Computed values

We ran HSE on TaMoRu2Au2 (Amm2) (remark: doubtful: the cell and its end members may not have kept one structure) and found that its ΔE_mix vs. I4mm TaRuAu and I4mm MoRuAu is 18.47 meV per atom.
When TaMo3Ru4Au4 (Imm2) is calculated with r2SCAN+SOC (remark: doubtful: it includes the strain energy of another functional's geometry), the ΔE_mix vs. I4mm TaRuAu and I4mm MoRuAu is 6.071 meV per atom.
We ran r2SCAN+SOC on Ta3MoRu4Au4 (Imm2) (remark: doubtful: it includes the strain energy of another functional's geometry) and found that its ΔE_mix vs. I4mm TaRuAu and I4mm MoRuAu is 13.27 meV per atom.